First-principles data

DFT (r2SCAN) gives monoclinic potassium samarium fluoride (K₃SmF₆) in P2₁/c (remark: 4f levels left out) a calculated Eg^dir of 7.34 eV.
hybrid DFT (HSE06) gives monoclinic C₁₂H₁₉NO₆ in P2₁ a calculated Eg^dir of 5.09 eV and a calculated electronic band gap Eg with SOC included of 5.09 eV.
hybrid DFT (HSE06) predicts that monoclinic Na₂SbBr₅ in C2 has a calculated Eg^dir of 2.03 eV, a calculated electronic band gap Eg with SOC included of 1.92 eV and a calculated SOC-corrected minimum direct gap of 1.97 eV.
hybrid DFT (HSE06) predicts that tetragonal AgCuHgGeS₄ in I-4 has a calculated Eg^dir of 1.04 eV, a calculated electronic band gap Eg with SOC included of 1.03 eV and a calculated SOC-corrected minimum direct gap of 1.03 eV.